Nb$_{2}$VAu (P4/mmm) by MS-PBEl => DOS near E$_{F}$ (about ±0.4 eV) 0.946 states/eV per atom
TaNb$_{4}$Ga$_{3}$ (C2/c), neutral point defect V$_{\mathrm{Nb}}$, 32-atom cell, chemical potentials of the pure elements by r²SCAN+SOC (remark: doubtful: it includes the strain energy of another functional's geometry) => formation enthalpy 3.04 eV
Hf$_{7}$Ta (Im$\bar{3}$m) by r2SCAN => volume per atom 21.5 Å3/atom
Sr2ZnO2I2 (I4/mmm), sheet, 1 layer by r²SCAN+D3(BJ) => VBM depth below vacuum 5.42 eV
(010)-oriented Sc$_{6}$Ir$_{5}$Pt surface (Cmmm), film thickness 6.6 Å by HISS => WF 4.29 eV
(100)-oriented TaW$_{4}$Mo$_{4}$ surface (I4/mmm), film thickness 9.5 Å by HSE06 => WF 4.17 eV
TiVCrMn (F$\bar{4}$3m), neutral point defect v$_{\mathrm{Ti}}$, calculated in a cell of 32 atoms by r2SCAN => average outward relaxation of the first-neighbor shell around the defect -0.115 Å, greatest distance moved by any host atom 0.173 Å
RbCrSe$_{2}$ (R3m) by r2SCAN => magnetization M 0.75 μB per atom
ordered Mg$_{0.75}$Zn$_{0.25}$O (Pm) by SevenNet-0 (machine-learned potential) => mixing enthalpy with respect to R3m ZnO and R3m MgO -10.74 meV atom⁻¹
Sr$_{2}$Ca$_{3}$Ir$_{2}$ (P$\bar{1}$) by PBEsol => DOS near E$_{F}$ (about ±0.4 eV) 0.474 states/eV per atom
wurtz-kesterite Ag$_{2}$FeSiS$_{4}$, point defect Bi$_{\mathrm{Si}}$, substituted fraction x = 1/4 by r2SCAN => net spin magnetization integrated over the cell 17 μ_B, max. atomic spin moment m$_{s}$ 3.498 μ_B
NbMo$_{3}$N$_{4}$ (P3m1) by PBEsol => DOS near E$_{F}$ (about ±0.4 eV) 0.361 states/eV per atom, modulus of rigidity (Hill average) 229.6 GPa, aggregate Young's modulus Y (VRH) 570.4 GPa, elastic modulus C$_{11}$ 624.0 GPa, elastic modulus C$_{12}$ 215.9 GPa, elastic modulus C$_{13}$ 216.0 GPa